Computed values

LDA run on rock-salt LaTe (space group Fm-3m) finished: B0 = 67 GPa; vs expt.: bulk modulus = 60.6 GPa
SevenNet-0 (machine-learned potential) run on O6Pb2SnTi (space group P4/mmm, tetragonal) (remark: without LO-TO splitting) finished: highest optical phonon frequency at Γ = 715 1/cm
PET-OMat-S+D3(BJ) (machine-learned potential) run on HgS2Zn (space group P3m1, trigonal) finished: elastic tensor component C44 = 21.43 GPa
r2SCAN run on IrSi4Ti3 (space group Pm, monoclinic) finished: a-axis length = 4.911 Å, unit cell dimension b = 3.759 Å, c-axis length = 6.215 Å, mass density = 6.489 g/cm^3, mean nearest-neighbour (NN) spacing = 2.475 Å, conventional unit-cell parameter β = 91.64 °